Formula, Case, Theory, Remark, Result
O vacancy with added NH near the a-SiO2/a-InGaZnO4 interface, "a-InGaZnO4 side of interface 1, d = 6.4 Å", HSE06, one site in one model, "total spin moment in charge state +1 1 μB; maximum on-site spin moment from Hirshfeld partitioning, on N, charge state +1 0.79 μB"
C interstitial near SiO2 on polar-face 4H-SiC, "0.9 Å into the amorphous SiO2 from interface 1, the Si face, (0001), of 4H-SiC against SiO2, bonded to 1 C + 1 O + 1 Si at charge +2, bonded to 1 C + 2 Si at charge -2", HSE06, one site in one model, "total spin moment in charge state +1 1 μB; distance from the C atom to its nearest bonded neighbour, C, charge state +1 1.32 Å; IAO partial charge on C (charge state +1) -0.28 e; maximum on-site spin moment from Hirshfeld partitioning, on C, charge state +1 0.64 μB"
nitrided SiO2 on Si(001), "Si dangling bond (backed by three Si, a model of the Pb1 centre) with added H near the interface, depth in Si = 0.6 Å, relative to interface 2", HSE06, one site in one model, total spin moment in charge state 0 0.00 μB
an O vacancy with 2 N in place of 2 O beside it near the interface of amorphous Al2O3 on amorphous InGaZnO4, 2.0 Å into the amorphous Al2O3 from interface 1, HSE06, one site in one model, "total spin moment in charge state +3 1 μB; maximum on-site spin moment from Hirshfeld partitioning, on N, charge state +3 0.65 μB"
O-vacancy defect near the interface of an amorphous Al2O3 film on amorphous SiO2, "within a-Al2O3, 2.1 Å beyond interface 2, first shell of 3 Al", HSE06, one site in one model, total spin moment in charge state 0 0.00 μB; minimum Al–Al distance across the vacancy (q = 0) 2.63 Å
vanadium on W's site in free-standing monolayer WS2 (2H) under 2% biaxial compression, -, HSE06, "such sites, shapes and spins missed their lab check", "M_tot (spin only, q = -1) 0.0 μB; d_min(V–S) in charge state -1 2.32 Å; V Bader charge, charge state -1 1.42 e"